{"compound": "Ag3HgSe2", "space_group": "R32", "method": "LDA", "V/N [Å³ per atom]": 20.9}
{"compound": "ZrV2C", "space_group": "Cmcm", "method": "GGA-PBEsol", "V/N [Å³ per atom]": 12.5}
{"compound": "Mn14FeAl", "space_group": "Amm2", "method": "SevenNet-0 (machine-learned potential)", "V/N [Å³ per atom]": 11.0}
{"compound": "Sn2InTe4", "space_group": "P2/m", "method": "HSE06", "V/N [Å³ per atom]": 32.6}